{"compound": "IrOTi3", "space_group": "I4/mcm", "system": "neutral V_Ti (14-fold site), 30-atom supercell", "method": "r2SCAN", "DOS near EF (about ±0.4 eV) [states/eV per atom]": 0.675}
{"compound": "V2AuS4", "space_group": "Imm2", "system": "(100) surface, 4.7 Å film", "method": "HSE06", "remark": "doubtful: it includes the strain energy of another functional's geometry", "surface energy [J m⁻²]": 0.90}
{"compound": "ZrNbNi2Ge4", "space_group": "P4mm", "method": "r2SCAN", "unit cell dimension a [Å]": 3.710, "c-axis length [Å]": 9.003, "density ρ [g cm⁻³]": 7.935, "average nearest-neighbour interatomic distance [Å]": 2.533, "average distance from Nb to its 12 nearest neighbors [Å]": 2.831}
{"compound": "WTiC2", "space_group": "Pmm2", "system": "Ta substituting for Ti, 1 in 8", "method": "PBEsol", "DOS near EF (about ±0.4 eV) [states/eV per atom]": 0.739}
{"compound": "HfMn2Ti3", "space_group": "P4/mmm", "method": "MACE-MPA-0 (machine-learned potential)", "volume per atom [A^3/atom]": 15.3}
{"compound": "Al3Co2Ni", "space_group": "P3m1", "system": "(11-20) facet, film thickness 5.4 Å", "method": "HISS", "calculated bandgap [eV]": 0.00}
{"compound": "CMg2Y6", "space_group": "C2/m", "system": "(0 0 1) facet, film thickness 5.7 Å", "method": "r2SCAN", "remark": "doubtful: it includes the strain energy of another functional's geometry", "surface energy [J m⁻²]": 1.04}
{"compound": "Rh2AsSb", "space_group": "P21/c", "system": "(001) surface, 11.5 Å film", "method": "HSE06", "remark": "doubtful: it includes the strain energy of another functional's geometry", "surface energy [J m⁻²]": 1.53}
{"compound": "Al4GaInN12Sc6", "space_group": "Cm", "method": "PBEsol", "remark": "doubtful: it relaxed to a cell whose proportions differ from the given one's by over 8%", "formation energy per atom [eV atom⁻¹]": -1.38}
{"compound": "Ba2La2NiO12Te2", "space_group": "R-3", "system": "neutral La_Te, 38-atom supercell", "method": "r2SCAN", "M_tot per cell [μ_B]": 1, "max. atomic spin moment ms [μ_B]": 1.687}
{"compound": "SiTe (silicon monotelluride)", "space_group": "R-3m", "method": "r2SCAN", "remark": "doubtful", "DOS near EF (about ±0.4 eV) [states/eV per atom]": 0.230}
{"compound": "Cu2Pt9Ti", "space_group": "P4/mmm", "system": "neutral V_Pt (site 3 of 4), 48-atom supercell", "method": "r2SCAN", "average outward breathing displacement of the defect's nearest neighbours [Å]": -0.047, "maximum change in position of a host atom [Å]": 0.059}
{"compound": "AlFe9Si6", "space_group": "C2/m", "system": "far configuration", "method": "MACE-MPA-0 (machine-learned potential)", "binding energy Eb of the defect pair (negative for attraction) [eV]": -0.020}
{"compound": "MoRu5Ta2W2", "space_group": "P2/m", "method": "r²SCAN+SOC", "DOS near EF (about ±0.4 eV) [states/eV per atom]": 0.602}
{"compound": "langasite-type Mn3O14P2Pb3Te", "system": "neutral Te_Pb, 46-atom cell, μi = μi(pure element)", "method": "r²SCAN+rVV10", "remark": "not the ground state; doubtful: it includes the strain energy of another functional's geometry", "ΔEf [eV]": 2.86}
{"compound": "Fe3In", "space_group": "P63/mmc", "system": "(0001) surface, 8.4 Å film", "method": "PBEsol", "DOS near EF (about ±0.2 eV) [states/eV per atom]": 0.881, "spin polarization ratio near the Fermi energy [%]": -63.81, "max. atomic spin moment ms [μ_B]": 2.515}
{"compound": "BaAgIn6", "space_group": "P4/mmm", "system": "Pt substituting for Ag, 1 in 4", "method": "r²SCAN+D3(BJ)-ATM", "remark": "doubtful", "energy of substitution [eV]": -1.33}
{"compound": "S4Se4VW3", "space_group": "P3m1", "system": "neutral Vac_S (site 1 of 4), 36-atom supercell", "method": "HSE12", "M_tot per cell [μ_B]": 3.123, "max. atomic spin moment ms [μ_B]": 1.194}
{"compound": "Mo4NbSSe9", "system": "neutral Mo_Se (site 2 of 5) in a sheet, 30-atom cell, μi = μi(pure element)", "method": "PBEsol", "ΔEf [eV]": 3.88}
{"compound": "Cu2GeSeTe2", "space_group": "Imm2", "method": "TM", "DOS near EF (about ±0.2 eV) [states/eV per atom]": 0.237}
{"compound": "F6SnSr", "space_group": "Fm-3m", "system": "Pb_Sn, substitution level 1/4", "method": "HSE06", "calculated width of the largest electronic gap close to EF [eV]": 6.338, "calculated ε(lowest unoccupied) − ε(highest occupied) [eV]": 6.338}
{"compound": "Al3BaCu2", "space_group": "P6/mmm", "system": "neutral Al_i, 36-atom cell, μi = μi(pure element)", "method": "PBEsol", "remark": "doubtful: a label or description may not fit the structure that was computed", "ΔEf [eV]": 1.68}
{"compound": "SnS2", "space_group": "Fm-3m", "method": "PBEsol", "volume per atom [A^3/atom]": 21.7}
{"compound": "Mo3S2SeTe3", "space_group": "Cm", "system": "freestanding sheet, 2 monolayers", "method": "HISS", "calculated lowest direct band-gap energy E_dir [eV]": 1.213}
{"compound": "AgCu4In", "space_group": "F-43m", "method": "TASK", "DOS near EF (about ±0.4 eV) [states/eV per atom]": 0.310}
{"compound": "CuMgSe4Zn2", "space_group": "I-42m", "system": "(1 0 0) facet, film thickness 5.6 Å", "method": "r2SCAN", "average nearest-neighbour interatomic distance [Å]": 2.387, "geometric slab thickness excluding atomic radii [Å]": 5.551, "separation of the closest pair of atoms [Å]": 2.324}
{"compound": "AlB2-type zirconium boride", "system": "S_B, substitution level 1/16", "method": "PBEsol", "DOS near EF (about ±0.4 eV) [states/eV per atom]": 0.247}
{"compound": "Y2NiAl4Si2", "space_group": "C2/m", "system": "Pd substituting for Ni, 1 in 4", "method": "r2SCAN", "unit cell dimension a [Å]": 5.827, "lattice parameter b [Å]": 5.828, "c-axis length [Å]": 10.05, "average distance from the impurity site to the 8 nearest atoms [Å]": 2.506, "relative variation of the volume per atom [%]": 1.243}
{"compound": "Au5ScY4", "space_group": "P4/mmm", "system": "(1 1 0) facet, film thickness 9.9 Å", "method": "HISS", "workfunction [eV]": 3.49}
{"compound": "Al2CoPd3Pt3", "space_group": "Cm", "method": "r2SCAN", "remark": "doubtful: the cells may be in different spin or electronic states, so their differences needn't come from the stated change", "ΔH_mix relative to Pd6CoAl2 (Fmmm) and Pt6CoAl2 (Fmmm) [meV/atom]": -9.111}
{"compound": "NbNiP2", "space_group": "P63/mmc", "system": "(10-10) facet, film thickness 11.6 Å", "method": "HSE06", "calculated bandgap [eV]": 0.00}
{"compound": "Al7Ga5", "space_group": "C2/m", "system": "(1 0 0) facet, film thickness 19.7 Å", "method": "r2SCAN", "workfunction [eV]": 4.25}